DFT results

According to rev-vdW-DF2//r2SCAN+rVV10, the reaction C(CH3)3* → H* + CH2C(CH3)2(g) (β-hydride elimination; the group's β H atom goes to the Ge atom that bore the alkyl) at the two atoms of one dimer (Ge-C(CH3)3 and Ge-H) on 2×1-reconstructed Si(001) with a single atomic layer of Ge at the surface, otherwise H-saturated (2.36 nm² simulation cell) (remark: not checked against measurements) has an energy of reaction to the separated products of 1.19 eV.

According to rev-vdW-DF2, the surface reaction CH2CH_ads → C2H2_ads + H_ads on tetragonal MoSi2(110) terminated by both Mo and Si atoms (remark: not checked against measurements) has an energy change of the surface reaction, each species adsorbed on its own of -0.40 eV.

At the rev-vdW-DF2 level, the elementary step Al(CH3)Br2* → Al(CH3)Br* + Br* on the Al-terminated (110) surface of γ-TiAl (remark: this method puts whole depositions too far uphill) shows an energy change of the surface reaction, each species adsorbed on its own of 0.09 eV.

At the optB88-vdW//r2SCAN+rVV10 level, the reaction Mo(NtBu)2(NMe2)2 → Mo(NtBu)2(NMe2)* + NMe2* (Mo(NtBu)2(NMe2)2 = bis(tert-butylimido)bis(dimethylamido)molybdenum) at a full inhibitor layer of bis(dimethylamino)dimethylsilane (bound by SiMe2(NMe2)2 → SiC6H17N2* + ½ H2; 2.0 per nm²) on clean molybdenum (110) surface (1.54 nm² periodic slab model) (remark: not checked against measurements; a product has no bond to the surface, and might desorb; the inhibitors move aside, over an unknown barrier) shows a reaction energy with the products still adsorbed, referenced to the separated reactants of -0.38 eV.